PBEsol on HSE06 geometries gives O-site C (C_O) in monoclinic HfO2 (charge -1, spin 1/2, on the O site with 4 Hf at a mean 2.20 Å, about C1 symmetry, nucleus: O with 3 Hf at 2.04 to 2.15 Å, 2.91 Å from the atom with the most spin) (remark: this charge is never the stable one) an isotropic ¹⁷O hyperfine coupling a of -6.82 MHz, an axial ¹⁷O hyperfine coupling b (A∥ = a + 2b) of -4.57 MHz, a quadrupole coupling eQVzz/h of ¹⁷O of -0.57 MHz and a net spin on the atom (in its Voronoi cell) of 0.031 electrons.

DD-PBE0 on HSE06 geometries predicts that a defect pair of Si-site Ge and Si-site C (Ge_Si–C_Si) in alpha-quartz SiO2 (P3221, trigonal) (charge -1, spin 1/2, about C1 symmetry, nucleus: O with 1 Si at 1.58 Å and 1 Ge at 1.80 Å, 1.8 Å from the atom with the most spin) (remark: this charge is never the stable one) has an isotropic ¹⁷O hyperfine coupling a of -62.0 MHz, an axial ¹⁷O hyperfine coupling b (A∥ = a + 2b) of -3.91 MHz, a quadrupole coupling eQVzz/h of ¹⁷O of -6.49 MHz and a net spin on the atom (in its Voronoi cell) of 0.026 electrons.